Simulation summary

| crystal | space group | method | iron 3d density of states at the Fermi energy per eV per iron atom | tin 5s density of states at the Fermi energy per eV per tin atom | tin 5p density of states at the Fermi energy per eV per tin atom | arsenic 4s density of states at the Fermi energy per eV per arsenic atom | arsenic 4p density of states at the Fermi energy per eV per arsenic atom |
|---|---|---|---|---|---|---|---|
| Fe4SnAs12 | #204 | r2SCAN | 0.44 | 0.073 | 0.23 | 0.017 | 0.11 |